Computed values

formula & system & theory & remark & thermochemical threshold at 0 K [eV] \\
\hline
dissociative (e,2e) reaction of gas-phase TiH3 leading to atomic H and rearranged TiH2⁺ & - & B2GP-PLYP-D3(BJ)//ωB97X-D3(BJ) & not checked against measurements & 9.28 \\
gas-phase dissociative electron attachment e⁻ + Ru(EtCp)Et → Ru(EtCp) + C2H5⁻ & - & PBE0-D3(BJ)//ωB97X-D3(BJ) & not checked against measurements & 3.48 \\
gas-phase electron-impact dissociative ionization FeCl(CO) + e⁻ → CO⁺ + FeCl + 2e⁻ & - & CCSD(T)//ωB97X-D3(BJ) & not checked against measurements; a ground state's spin is unsure & 15.56 \\
gas-phase dissociative electron attachment e⁻ + HfEt(NMe2) → Hf(NMe2) + C2H5⁻ & - & CCSD(T)//ωB97X-D3(BJ) & not checked against measurements; the spin-orbit correction may lower a closed shell slightly too much & 3.08 \\
the gas-phase ion-pair formation e⁻ + Sn(OH)(OiPr) → Sn(OH)⁻ + OiPr⁺ (rearranged) + e⁻ & - & r²SCAN-D4//ωB97X-D3(BJ) & not checked against measurements & 8.19 \\
the gas-phase ion-pair formation e⁻ + MoSCl → MoS⁺ + Cl⁻ + e⁻ & - & PBE0-D3(BJ)//ωB97X-D3(BJ) & not checked against measurements & 8.29 \\
ion-pair dissociation channel e⁻ + H2S2 → SH⁻ + SH⁺ + e⁻ (gas phase) & parent molecule: disulfane & r²SCAN-D4//ωB97X-D3(BJ) & not checked against measurements & 10.79 \\
gas-phase dissociative electron attachment e⁻ + In(CH2SiMe3)Cl2 → InCl2 + CH2SiMe3⁻ & - & ωB97M-V//ωB97X-D3(BJ) & not checked against measurements & 1.93 \\
the gas-phase ion-pair formation e⁻ + Hf(iPr)(OMe)3 → Hf(iPr)(OMe)2⁺ (rearranged) + OCH3⁻ + e⁻ & - & r²SCAN-D4//ωB97X-D3(BJ) & not checked against measurements & 9.24 \\
e + TaF5(THF) → TaF4(THF) + F⁻ (dissociative attachment, gas phase) & thf: tetrahydrofuran & B2GP-PLYP-D3(BJ)//ωB97X-D3(BJ) & not checked against measurements & 3.05 \\
gas-phase ion-pair dissociation e⁻ + HCHO → CH2⁺ + O⁻ + e⁻ & - & r²SCAN-D4//ωB97X-D3(BJ) & not checked against measurements & 16.50 \\
gas-phase dissociative electron attachment e⁻ + SnHEt3 → SnHEt2 + C2H5⁻ & - & PBE0-D3(BJ)//ωB97X-D3(BJ) & not checked against measurements & 3.02 \\
IrO + Br⁻ channel of DEA to gaseous IrOBr & - & CCSD(T)//ωB97X-D3(BJ) & not checked against measurements; some of this molecule's thresholds have a large triples correction; spin-contaminated; a ground state's spin is unsure & 0.44 \\
GeF2Br + F⁻ channel of DEA to gaseous GeF3Br & - & PBE0-D3(BJ)//ωB97X-D3(BJ) & not checked against measurements & 1.76 \\
gas-phase ion-pair formation e⁻ + SiHMe(OEt)2 → SiH(OEt)2⁺ + CH3⁻ + e⁻ & - & B2GP-PLYP-D3(BJ)//ωB97X-D3(BJ) & not checked against measurements & 10.08 \\
gas-phase dissociative electron attachment e⁻ + SiH3(SiMe3) → SiH2(SiMe3) + H⁻ & - & r²SCAN-D4//ωB97X-D3(BJ) & not checked against measurements & 2.88 \\
gas-phase dissociative ionization e⁻ + ZrF4(NCMe) → ZrF3(NCMe) + F⁺ + 2 e⁻ & NCMe: acetonitrile & B2GP-PLYP-D3(BJ)//ωB97X-D3(BJ) & not checked against measurements & 24.11 \\
gas-phase ion-pair formation e⁻ + AlMe(Me-amd) → Al(Me-amd)⁺ + CH3⁻ + e⁻ & Me-amd: N,N'-dimethylacetamidinato & r²SCAN-D4//ωB97X-D3(BJ) & not checked against measurements & 8.62 \\
dissociative electron ionisation of an isolated Re(O)H molecule giving neutral ReO, H⁺ and 2 outgoing electrons & - & B2GP-PLYP-D3(BJ)//ωB97X-D3(BJ) & not checked against measurements; a ground state's spin is unsure; lacks the spin-orbit correction & 16.68 \\
gas-phase dissociative electron attachment e⁻ + GeMe2Br → GeMe2⁻ + Br & - & CCSD(T)//ωB97X-D3(BJ) & not checked against measurements & 1.96 \\
dissociative electron ionisation of an isolated C2F3 molecule giving neutral CF2C, F⁺ and 2 outgoing electrons & parent molecule: trifluorovinyl radical & CCSD(T)//ωB97X-D3(BJ) & not checked against measurements & 21.70 \\
gas-phase dissociative electron attachment e⁻ + AlH(OtBu) → AlH + OtBu⁻ & - & r²SCAN-D4//ωB97X-D3(BJ) & not checked against measurements & 1.95 \\
IrO(OH) + O⁻ channel of DEA to gaseous IrO2(OH) & - & PBE0-D3(BJ)//ωB97X-D3(BJ) & not checked against measurements & 3.14 \\
gas-phase dissociative ionization e⁻ + BiMe3 → BiMe2⁺ + CH3 + 2 e⁻ & - & r²SCAN-D4//ωB97X-D3(BJ) & not checked against measurements & 9.23 \\